Within PBEsol, AmOCl (space group P4/nmm) (+2.25% uniaxial strain along [110]) (remark: doubtful) is found to have an electronic density of states near the Fermi level (within about 0.2 eV) of 1.559 states/eV per atom and a spin polarization near the Fermi level of 100 %. RbKOsO2F4 (space group Cm, no. 8) was studied in HSE06, where its shortest K–neighbor distance in the first coordination shell equals 2.933 angstrom and its longest K bond length in the first coordination shell equals 3.374 angstrom. Within r2SCAN, Mg5ZnSe3Te3 (space group P3m1, no. 156) ((11-20) plane strained biaxially by -0.75%) is found to have a volume of 28.8 Å^3/atom. Within HSE03, TiCrN (space group P4/nmm, no. 129) is found to have a volume of 10.1 Å^3/atom. NaPbMnH6 (space group F-43m, no. 216) was studied in WC (remark: without LO-TO splitting), where its highest phonon wavenumber at q = 0 (without LO–TO splitting) equals 1660 cm-1. Pb2SnS3 (space group Pmmn, no. 59) was studied in HSE06, where its calculated electronic band gap equals 0.98 eV. Within MACE-MPA-0 (machine-learned potential), Cs2RbAsF6 (space group Fm-3m, no. 225) is found to have a volume of 22.0 Å^3/atom. Within PBEsol, NiSeO3 (space group Pnma) (remark: not the ground state) is found to have a volume of 10.6 Å^3/atom. Within PBEsol, SmB5C (space group P4mm, no. 99) is found to have a cell parameter a of 4.128 angstrom, a c of 3.896 angstrom, a mass per unit volume of 5.413 g/cm^3, a mean NN distance of 1.792 angstrom, a shortest C–neighbor distance in the first coordination shell of 1.539 angstrom and a longest C bond length in the first coordination shell of 1.671 angstrom. Fe5Pt6Co (space group Cmmm, no. 65) was studied in PBEsol, where its total magnetic moment per atom equals 1.57 μB/atom. Within SevenNet-0 (machine-learned potential), ordered Sc2Se1.5Te1.5 (space group R-3m, no. 166) (remark: doubtful: it includes the strain energy of another functional's geometry) is found to have a ΔHf of -1.46 eV per atom. Sc2CuGa3 (space group P3m1, no. 156) was studied in PET-OMAD-S (machine-learned potential), where its ΔHf equals -0.61 eV per atom. Within PBEsol, cubic perovskite AgNiF3 is found to have a total magnetic moment per atom of 0.00 μB/atom. Within PBEsol, Fe2Pt7 (space group P-31m, no. 162) (ε_[0001] = +1%, uniaxial) is found to have an E_strain of 1.365 meV atom⁻¹ and an axial stress under uniaxial loading (tensile positive) of 2.889 GPa. Within rVV10, fcc NpH2 ((001) plane strained biaxially by +0.8%) (remark: not the ground state) is found to have an electronic density of states near the Fermi level (within about 0.2 eV) of 1.264 states/eV per atom, a Fermi velocity averaged over the Fermi surface of 1.413 10⁵ m/s, a spin polarization near the Fermi level of 70.35 %, a highest spin moment of any atom of 3.083 μB, an E_strain of 0.432 meV atom⁻¹ and an average in-plane stress (σxx + σyy)/2 (tensile > 0) of 0.616 GPa. RbFeI3 (space group P63/mmc, no. 194) (udud magnetic order) was studied in HSE12s, where its total magnetic moment per atom equals 0.00 μB/atom.